{"compound": "AgNiIrBa", "space_group": "R3m", "method": "HSE12+SOC", "cell volume per atom [A^3/atom]": 22.5}
{"compound": "NiIr₄", "space_group": "R-3m", "method": "vdW-DF2", "density of states within about 0.2 eV of the Fermi energy [states/eV per atom]": 1.184}
{"compound": "OsNaRbO₄", "space_group": "I-4", "method": "DFT (r2SCAN)", "cell volume per atom [A^3/atom]": 21.0}
{"compound": "Zr2Se3Te", "space_group": "P-6m2", "system": "on the lattice of Nb2Se3Te", "method": "hybrid DFT (HSE06)", "computed VBM–CBM gap [eV]": 0.00}
{"compound": "GaLiSTe", "space_group": "Cc", "method": "PET-OMAD-S+D3(BJ) (machine-learned potential)", "polycrystalline shear modulus in the Voigt-Reuss-Hill approximation [GPa]": 16.67, "isotropic Young's modulus in the Voigt–Reuss–Hill (VRH) scheme [GPa]": 43.94, "highest Gamma-point phonon wavenumber of the calculated cell [cm⁻¹]": 431.5, "Poisson's ratio (Voigt–Reuss–Hill average)": 0.318, "polycrystalline longitudinal elastic wave velocity vl [km/s]": 3.826, "polycrystalline transverse sound velocity [km/s]": 1.976}
{"compound": "RuTiW₄Ta₄", "space_group": "P-1", "method": "DFT (r2SCAN)", "bulk modulus K [GPa]": 246}
{"compound": "α-lithium magnesium nitride", "space_group": "F-43m", "method": "MS1", "cell volume per atom [A^3/atom]": 10.1}
{"compound": "white phosphorus", "space_group": "P-1", "system": "under 1.5 GPa pressure", "experiment": "P (fibrous red phosphorus, P-1) at ambient pressure: band gap 1.9 eV", "method": "HSE06+D3(BJ)", "computed smallest valence-to-conduction band gap at the same k-point [eV]": 2.882}
{"compound": "ScAlSi2O7", "space_group": "C2", "method": "HSE06+BSE", "binding energy Eb of the lowest-energy direct exciton [eV]": 1.281, "lowest bright exciton energy [eV]": 5.413, "BSE refractive index at 589 nm": 1.845}
{"compound": "VNbN", "space_group": "P4/nmm", "method": "vdW-DF3-opt2", "density of states within about 0.2 eV of the Fermi energy [states/eV per atom]": 0.489}
{"compound": "Pb₂SnSiO₈", "space_group": "Immm", "method": "DSH", "computed VBM–CBM gap [eV]": 2.34}
{"compound": "cubic dicalcium stannide", "system": "+1% [001] uniaxial strain", "method": "PET-OMat-S+D3(BJ) (machine-learned potential)", "E(ε) − E(0) [meV per atom]": 0.645, "uniaxial normal stress (compression negative) [GPa]": 0.593}